- Ba7SrTi8O24 in I4mm, (100) surface: r2SCAN+rVV10 (remark: about 1.1 eV more on a face of like energy) semilocal electron affinity 3.37 eV, semilocal ionisation energy 5.61 eV